Q: What does r2SCAN molecular dynamics give for the recoil ejection of H2O from the surface of rearranged form of amorphous InGaZnO4 with OH, then modified (added HCl: 5.2 per nm²) (kick along the outward normal to the group H2O as a whole, which has no covalent bonds to the surface and whose O lies 1.08 Å below the highest atom, 1.16 nm² cell at 0 K, one trajectory after a recoil of 1.122 eV) (remark: may be off, as the trajectory didn't conserve energy well; a learned potential made the glass)?
A: The rise of the H2O (at 16.3 fs) is 0.54 Å, the rise of the H2O (at 34.3 fs) is 1.03 Å, the rise of the H2O (at 55.3 fs) is 1.52 Å, the rise of the H2O (at 79.3 fs) is 2.01 Å, the rise of the H2O (at 106.3 fs) is 2.52 Å and the rise of the H2O (at 134.8 fs) is 3.01 Å.